An O atom (bonded to 1 In, 2 Ga and 1 Zn at 1.87 to 2.31 Å) in amorphous indium gallium zinc oxide with an atomic ratio of In:Ga:Zn = 2:1:1 (defect-free, quenched sample 7) was studied in LAK on r2SCAN geometries (remark: such values missed their lab check; a learned potential made the glass), where its nuclear quadrupole coupling constant C_Q of ¹⁷O equals 2.79 MHz.
cubic magnesium oxide (Fm-3m, #225) (in shear on (001) along [100], other stresses relaxed) was studied in PBEsol, where its shear stress (true) at 1.4% applied shear strain equals 2.04 GPa, its shear stress (true) at 3.5% applied shear strain equals 5.10 GPa, its shear stress (true) at 7% applied shear strain equals 10.1 GPa, its shear stress (true) at 10.5% applied shear strain equals 15.0 GPa, its shear stress (true) at 14% applied shear strain equals 19.6 GPa and its shear stress (true) at 17.5% applied shear strain equals 23.6 GPa.
CaPtSi (Pnma) (r2SCAN structure, axes b < a < c) was studied in LAK + Boltzmann transport with a constant mean free path (remark: the same calculation in r2SCAN missed its lab check; a component's sign depends on the scattering that is assumed), where its weak-field ordinary Hall coefficient at 295 K with the magnetic field along the a axis equals 3.38 ×10⁻¹⁰ m³/C, its ordinary low-field Hall coefficient RH for B ∥ b at 295 K (negative for electrons) equals -1.20 ×10⁻¹⁰ m³/C, its RH (ordinary, B → 0, B ∥ c, T = 295 K, negative if electron-like) equals -1.72 ×10⁻¹⁰ m³/C and its ordinary Hall effect (OHE) coefficient averaged over orientations at 295 K (weak field, negative for electrons) equals 0.157 ×10⁻¹⁰ m³/C.
A Ga atom (bonded to 4 O; 3.37 Å from the defect) at an O vacancy holding one H (charge -1; as H on metal; the missing O was bonded to 3 Ga; nearest metals Ga at 1.5 Å, Ga at 1.6 Å, Ga at 2.1 Å, Ga at 2.7 Å and Ga at 3.4 Å) in amorphous indium gallium zinc oxide with an atomic ratio of In:Ga:Zn = 1:4:1 was studied in r2SCAN (remark: not checked against measurements; a learned potential made the glass; metals trap two of the electrons, and in HSE06 such forms are almost never as stable as charge +1; without the cell's charged background, about 0.2 eV higher per unit of positive charge; with the core hole its sign may differ), where its initial-state Ga 1s core-level shift (CLS) from the mean Ga binding energy in the defect-free film equals 0.00 eV and its initial-state Ga 1s core-level shift (CLS) from the same atom's binding energy in the pristine structure equals -0.52 eV.
outdiffusion of hydrogen at the NiSi2(111) surface with Si termination (the most weakly bound atom of an adsorbed layer of 9.8 H atoms/nm² (5 per cell), with the others left on the surface, from its most stable site 2.58 to 5.16 Å deep to that up to 2.58 Å deep, no tunneling) was studied in RPBE + harmonic transition-state theory on rescaled rev-vdW-DF2 geometries and vibrations (remark: not checked against measurements; almost no barrier, so only a formal rate), where its lg(k/s⁻¹) at 200 °C equals 12.8, its lg(k/s⁻¹) at 300 °C equals 12.8 and its lg(k/s⁻¹) at 400 °C equals 12.8.
The model's 46 O atoms bonded to three Zr in the amorphous ZrO2 in a stack of amorphous ZrO2/amorphous SiO2 heterostructure was studied in PBEsol on HSE06 geometries (remark: atoms' shifts narrowly missed their lab check; one small model of the interface), where its mean initial-state ΔBE(O 1s) relative to the a-ZrO2 interior average equals -0.05 eV, its lowest value of the initial-state O 1s core-level shift (CLS) with the mean line inside the a-ZrO2 layer taken as zero equals -0.39 eV and its maximum initial-state O 1s core-level shift relative to the mean line inside the amorphous ZrO2 equals 0.39 eV.
Within r2SCAN, a W_{Zr} center in orthorhombic ordered Hf0.5Zr0.5O2 (Cmmm, #65) (remark: the spin is unsure) is found to have an unpaired-electron count n_unp at a net charge of +2 of 0.0, an unpaired-electron count n_unp at a net charge of +1 of 1, an unpaired-electron count n_unp at a net charge of 0 of 2, an unpaired-electron count n_unp at a net charge of -1 of 3, a local magnetic moment on the W atom in charge state +1, within its PAW sphere of 0.85 Bohr magnetons and a local magnetic moment on the W atom in charge state 0, within its PAW sphere of 1.67 Bohr magnetons.
gaseous Si(SiH3)Cl⁻ (doublet, anion of: chloro(silyl)silicon) was studied in ωB97X-D3(BJ), where its zero point energy (ZPE) equals 0.693 eV, its lowest harmonic frequency equals 116 cm-1 and its highest vibrational frequency in the harmonic approximation equals 2121 cm-1.
Within HSE06-D3(BJ)//r2SCAN+rVV10, the reaction O-H* + B2H6 → O-BH2* + BH3* + H2 (with further changes of bonds) on methylated a-SiO2 slab modeling SiOCH, bearing 2.8 Si-CH3 groups and 1.4 OH groups per nm² (1.45 nm² cell) (remark: not checked against measurements; one patch of a glass that a learned potential made; other bonds change too; the slab may have a lower form) is found to have an energy change of reaction from isolated reactants to adsorbed products of 0.08 eV, an overall reaction energy, separated reactants to separated products of 0.46 eV and a desorption energy of the gaseous by-product of 0.38 eV.
The reaction Al(iBu)3 → Al(iBu)2* + iBu* (Al(iBu)3 = triisobutylaluminium) on clean tungsten (110) surface (1.48 nm² cell, gas at 10 Pa) was studied in transition-state theory on r2SCAN+rVV10 (remark: this method missed its lab check on sticking probabilities), where its log10 of the net turnover frequency in s⁻¹ at 150 °C, neglecting competing reactions equals 4.3, its log10 of the net turnover frequency in s⁻¹ at 250 °C, neglecting competing reactions equals 4.2, its log10 of the net turnover frequency in s⁻¹ at 350 °C, neglecting competing reactions equals 4.2 and its log10 of the net turnover frequency in s⁻¹ at 450 °C, neglecting competing reactions equals 4.1.
polar orthorhombic (Pca21) ZrO2 with Al on 9.38% of the cation sites and V on 9.38% of the cation sites (stress-free, one quasi-random Zr26Al3V3O64 cell, single domain, axis 1 the long one and 3 along the polarization as counted from fluorite) was studied in r2SCAN+rVV10 (remark: not checked against measurements; the polar phase is strongly distorted; uncertain, as one strain is very soft; functionals disagree widely), where its piezoelectric charge coefficient (d33) equals 2.2 pm/V.
Within ωB97M-V//PBE0-D3(BJ) in PySCF, the gas-phase reaction MoOF3 → MoOF2 + F is found to have a reaction enthalpy at 298 K of 448.9 kJ mol⁻¹.
the dissociation of aqueous C6H19N4⁺ into H⁺ and C6H18N4 (ligand, in any protonation state: triethylenetetramine) was studied in PBE0-D3(BJ)/SMD//B3LYP-D4 with no outer waters and a literature proton hydration energy (remark: the same calculation in ωB97M-V/SMD missed its lab check; the method's mean absolute error on like measurements is 3.8 log units), where its pKa (25 °C) equals 12.7.
Within DD-PBE0 + transition-state theory with r2SCAN prefactors, H_i in a-In-Zn-O (In:Zn = 1:1) (162-atom sample no. 3) (remark: a learned potential made the glass; the activation energy is too high, to judge by measurements) is found to have a diffusion activation energy of the defect (charge state +1, 100–400 °C) of 1.04 eV and a log₁₀(D₀ / cm² s⁻¹) for charge state +1, 100–400 °C of -1.4.
Within DLPNO-CCSD(T)/CBS//B3LYP-D4 plus ωB97M-V/SMD solvation, the aqueous Si(SiH3)3-H + NH2O⁻ reaction (Si-H cleavage, Si cluster model) (3 further explicit waters, etchant at 1 mol/L, associative path) (remark: this method missed its lab check; the change with temperature is unreliable) is found to have a base-10 logarithm of the per-bond Eyring rate in s⁻¹ at 80 °C and an etchant concentration of 1 mol L⁻¹ of -1.9.
tetragonal (P42/nmc) HfO2 with Nb on 3.12% of the cation sites and N on 1.56% of the anion sites (stress-free, one quasi-random Hf31NbO63N cell) was studied in r2SCAN+rVV10 (remark: not checked against measurements), where its calculated VBM–CBM gap (counting any defect levels) equals 3.9 eV.